DFT results

r2SCAN gives CoPt₂ (space group Cmcm) (remark: doubtful: it includes the strain energy of another functional's geometry) a formation energy of -0.12 eV per atom.
HSE06 predicts that the (010) surface of Na2CrF4 (space group P21/c) (9.4 Å film) has a net magnetic moment of 0.57 μB per atom.
r2SCAN predicts that a neutral Rh vacancy in a sheet of BiRhBr₆ (supercell of 32 atoms) has a net spin moment of the cell of 3 μB and a largest spin moment on one atom of 0.230 μB.
HSE06 predicts that CoAgAl2 (space group Fm-3m) has a calculated band gap of 0.00 eV.